Simulation summary

Within LDA, Cu$_3$Pt (0001) [P6$_3$/mmc] (10.6 Å thick) (remark: doubtful) is found to have a density of states within about 0.2 eV of the Fermi level of 0.423 states/eV per atom. Within r²SCAN+rVV10, CoRuSi$_2$Ti$_2$ (100) [Pmn2$_1$] (3.8 Å thick) is found to have a surface energy of 2.64 J/m². Within PBEsol, a neutral Zn interstitial in BaZnGa [Pnma] (24-atom cell) is found to have a density of states within about 0.4 eV of the Fermi level of 0.533 states/eV per atom. Within r²SCAN, the neutral H interstitial in Al$_5$LaRh [P4/mmm] (28-atom host supercell) is found to have a largest shift of a host atom of 0.275 Å. BeTe$_2$Zn [Cm] was studied in BEEF-vdW, where its volume equals 26.5 Å³ per atom. A Zn atom occupying a Tl lattice site (site 1 of 2) in Br$_3$RbTl [R$\bar{3}$] (site fraction 1/6) was studied in PET-OMAD-S (machine-learned potential), where its substitution energy equals -0.37 eV. Within PBEsol, neutral antisite Mg on the Zn sublattice (site 2 of 3) in MgSe$_2$Zn [Cm] (relative to the pure elements, supercell of 24 atoms) (remark: doubtful: it relaxed to a cell whose proportions differ from the given one's by over 8%) is found to have a defect formation energy of -1.10 eV. Within PBEsol, a neutral vacancy on the Hf sublattice (site 1 of 2) in Hf$_4$InTe$_8$ [R$\bar{3}$m] (26-atom host supercell) is found to have a density of states within about 0.4 eV of the Fermi level of 0.338 states/eV per atom.